Calculated properties

Calculations on a shorted capacitor of wurtzite AlN (0001) between MoSi2(110) electrodes (8 cation planes thick, tetragonal MoSi2 strained to fit the film, abrupt single-domain model, polarized from bottom to top, with one N vacancy in the outermost layer at the bottom interface, one per 75 Å², neutral cell, planes counted from the interface that the polarization points away from) with r2SCAN+rVV10 (remark: not checked against measurements; an electrode reconstructed) yield a layer-averaged cation Bader charge (cation layer 7) of 2.40 e and a layer-averaged cation Bader charge (cation layer 8) of 2.25 e.
With r2SCAN+rVV10, we obtain for a ferroelectric o-phase (Pca21) ZrO2 (001) layer between two grounded Mo (110) contacts (8 cation planes thick, bcc Mo strained to fit the film, abrupt single-domain model, polarization counted from cubic fluorite, with 1/2 O added and 1/2 H added for each outermost cation at its top interface, polarized away from the top interface, planes counted from the interface that the polarization points away from) (remark: not checked against measurements) a layer-averaged cation Bader charge (cation layer 7) of 2.67 e and a layer-averaged cation Bader charge (cation layer 8) of 2.26 e.